{"compound": "As4Te3S3", "space_group": "Pmc2_1", "method": "a fit to the RPA's screening (on r²SCAN's bands)", "inverse screening length [Å⁻¹]": 1.24}
{"compound": "RbCu2TaTe4", "space_group": "Ama2", "method": "a fit to the RPA's screening (on r²SCAN's bands)", "inverse screening length [Å⁻¹]": 1.16}
{"compound": "Ga4GeSb2Se", "space_group": "I-42m", "method": "a fit to the RPA's screening (on r²SCAN's bands)", "inverse screening length [Å⁻¹]": 1.16}
{"compound": "scandium carbodiimide (Sc2(CN2)3)", "space_group": "R-3c", "method": "a fit to the RPA's screening (on r²SCAN's bands)", "inverse screening length [Å⁻¹]": 1.29}